First-principles data

Task: estimate the r2SCAN+rVV10//rev-vdW-DF2 result for the reaction Me-amd* + HI* → HMe-amd* + I* on Ni(111) (HMe-amd: N,N'-dimethylacetamidine, Me-amd: N,N'-dimethylacetamidinate) (remark: not checked against measurements).
Answer: ΔE of reaction with adsorbates at infinite separation -1.80 eV

Q: What does ωB97M-V//r2SCAN+rVV10 give for the reaction Cl* + aniline → NHPh* + HCl on β-Si$_3$N$_4$(0001) with Cl and NH coverages of 6.0 and 6.0 nm⁻² (1.50 nm² cell) (remark: not checked against measurements)?
A: The ΔE$_r$ for forming the adsorbed products from the non-interacting reactants is -0.01 eV, the overall energy change of reaction from isolated reactants to isolated products is 0.28 eV, the ΔE$_{rxn}$ (separated reactants → separated products, surface annealed) is 0.15 eV and the energy required to desorb the gaseous product is 0.30 eV.